DFT results

Ca4PbTe5 (space group R-3m) was studied in r²SCAN+rVV10 with the gap of HSE06, with independent particles, where its k_film(248 nm) equals 2.25 and its film RI at 248 nm equals 1.83.